Calculated properties

Within DFT (PBEsol), the BiSb3Te6 (100) surface (space group Imm2, orthorhombic) (8.7 Å thick) (remark: doubtful) is found to have an average DOS within approximately ±0.2 eV of the Fermi level of 0.369 states/eV per atom.
Within DFT (LDA), an arsenic atom occupying a nitrogen lattice site (next to 4 In and 2 Sc) in YSc2In3N6 (space group Pmmm, orthorhombic) (1 out of 24) (remark: doubtful: it includes the strain energy of another functional's geometry) is found to have a substitution energy E_sub of 3.2 eV.
Within DFT (PBEsol), the (100) surface of Fe4Co3 (space group I4/mmm) (7.0 Å film) is found to have an average DOS within approximately ±0.2 eV of the Fermi level of 0.991 states/eV per atom, a DOS spin polarization near E_F of -60.43 % and a largest single-site spin moment (m_max) of 2.953 μ_B.
MnAg4Au4Cu2 (space group Cm, monoclinic) was studied in MACE-MPA-0 (machine-learned potential), where its enthalpy of formation equals 0.0 eV atom⁻¹.
the Ga3NAsSb (010) surface (space group Imm2, orthorhombic) (9.8 Å thick) was studied in r2SCAN+SOC, where its average DOS within approximately ±0.2 eV of the Fermi level equals 0.164 states/eV per atom.
Within PET-OMAD-S (machine-learned potential), Nb3Mo5 (space group Im-3m, cubic) is found to have a polycrystalline shear modulus in the Voigt-Reuss-Hill approximation of 70.20 GPa, an aggregate Young's modulus Y (VRH) of 190.1 GPa, a c11 of 360.4 GPa, a c12 of 145.4 GPa, a c44 of 52.44 GPa and a maximum zone-centre vibrational frequency of the computational cell of 254.1 cm-1.
Within SevenNet-l3i5 (machine-learned potential), Co4Cu (space group I4/m) is found to have an enthalpy of formation of 0.1 eV atom⁻¹.
Within DFT (r2SCAN), Li substituting for Pd (site 1 of 3) in Ba4Pd3Cu (space group Pmm2) (1 in 12) is found to have a unit cell dimension a of 4.500 Å, a b of 4.678 Å, a unit cell dimension c of 12.03 Å, an average distance from the dopant site to its 2 nearest neighbors of 2.639 Å and a relative change in mean atomic volume of 1.688 %.
Within r2SCAN+D3(BJ), At2BrCl5 (space group Cm, monoclinic) (remark: doubtful: it relaxed to a cell whose proportions differ from the given one's by over 8%) is found to have an average volume per atom of 33 Å^3/atom.
A neutral Mo interstitial in Y2SiMoO8 (space group C2) (24-atom cell, from the pure elements) was studied in LAK (remark: doubtful: it includes the strain energy of another functional's geometry), where its defect formation enthalpy ΔH_f equals 3.6 eV.
WRu2Ir (space group Cmcm, orthorhombic) was studied in r2SCAN+SOC, where its average DOS within approximately ±0.4 eV of the Fermi level equals 0.650 states/eV per atom.
Within hybrid DFT (HSE06), a neutral Ge-on-I antisite (site 1 of 2) in Sr4GeTeI2 (space group P2/m) (32-atom cell) (remark: doubtful) is found to have a total spin magnetic moment of the cell of 3 μ_B.